Computed values

Calculations on a (001) film of TiRuSi (about 7 Å thick (on the ordered crystal's own axes), with Al for the outermost Si) with DFT-PBE yield a work function Φ of 3.71 eV.
Calculations on the (11-20) surface plane of rhombohedral C2CrTi in R-3m (t_film = 7.3 Å) with DFT-r2SCAN (remark: doubtful) yield a work function Φ of 4.39 eV.
Calculations on the (100) surface of ZrCuSi2 in P4/nmm (5.5 Å film) with DFT-r2SCAN yield a work function Φ of 4.32 eV.
With DFT-PBE, we obtain for the (110) surface plane of rocksalt HfN in Fm-3m (t_film = 12.7 Å) a work function Φ of 3.72 eV. In the lab, HfN (Fm-3m) shows a work function of 3.7 eV.
Calculations on the (11-20) surface of delta-WN in P-6m2 (7.1 Å film) with DFT (LDA) yield a work function Φ of 4.78 eV. When WN (phase not stated) is measured, the work function is 5 eV (capacitor top electrode material).
With DFT-PBE, we obtain for the (010) surface plane of orthorhombic PdSi2Ti in Pmc2_1 (t_film = 14.4 Å) a work function Φ of 4.63 eV.
With DFT-r2SCAN, we obtain for the (100) surface of TaNbN2 in Imm2 (4.4 Å film) a work function Φ of 4.09 eV.
Calculations on the (001) surface plane of cubic PdSi in P2_13 (t_film = 7.3 Å) with WC yield a work function Φ of 4.65 eV.
With r2SCAN+rVV10, we obtain for the (001) surface of HfTa2C3 in Immm (4.8 Å film) a work function Φ of 4.31 eV.
With DFT (LDA), we obtain for the (100) surface plane of monoclinic Ge2Re in C2/m (t_film = 12.0 Å) a work function Φ of 4.91 eV.
With DFT-PBE, we obtain for the (10-10) surface plane of hcp Zn in P6_3/mmc (t_film = 6.8 Å) a work function Φ of 4.30 eV. In experiments on Zn (P63/mmc), the work function is 4.26 eV.
Calculations on the (111) surface plane of body-centered cubic Tl (t_film = 5.7 Å) with DFT-PBE yield a work function Φ of 3.68 eV. When Tl (β, Im-3m) is measured, the work function is 3.78 eV (polycrystal, 533 K, photoemission).
With vdW-DF-cx, we obtain for a Pb-on-In substitution (PbIn) (next to 1 In, 1 S and 2 Se) in a sheet of GaIn3SSe3 (x_Pb = 16.7%) a work function Φ of 4.75 eV.
With DFT-PBE, we obtain for the (010) surface plane of orthorhombic B2CoNi in Amm2 (t_film = 8.6 Å) a work function Φ of 4.78 eV.
With DFT-PBE, we obtain for a sheet of Hf2Zr2S4Te3Se a work function Φ of 5.05 eV.
Calculations on a nanosheet of hexagonal SSeV in P6_3mc (1L) with MS2 (remark: doubtful) yield a work function Φ of 5.50 eV.